Computed values

wurtzite cadmium sulphide (P6$_3$mc), uniaxially strained by +1% along [1-100] by PBEsol+SOC -> calculated bandgap energy 1.0 eV [measured: unstrained CdS (P63mc): band gap = 2.4 eV (bulk)]
CrCo3 (I4/mmm), -0.5% biaxial strain in the (001) plane by PBEsol+DMFT -> largest lasting magnetic moment of any d shell in the paramagnetic regime 0.465 Bohr magnetons, largest instantaneous d-shell magnetic moment 2.061 Bohr magnetons, quasiparticle mass enhancement 1.635